Computed values

Compound & Symmetry & Method & Imaginary part of the dielectric constant due to interband transitions at 3 eV & Imaginary part of the dielectric constant due to interband transitions at 5 eV \\
\hline
MgNi$_{6}$Zn$_{6}$ & Immm, No. 71 & r2SCAN & 12 & 5.5 \\